First-principles data

We ran PBEsol on r2SCAN+rVV10 geometries on a shorted capacitor of polar (Pca21) Hf0.5Zr0.5O2 (001) between Ti-ended TiN(111) electrodes (8 cation planes thick, ordered alloy, rock-salt TiN strained to fit the film, abrupt single-domain model, polarization counted from cubic fluorite, polarized from bottom to top, with one O vacancy between cation planes 3 and 4 from the bottom, on a site that is fourfold in the bulk, one per 79 Å², neutral cell) (remark: not checked against measurements; the film became distorted at an interface) and found that its E_f(vacancy) (vs. O2 at 0 K, uncorrected) is 6.09 eV.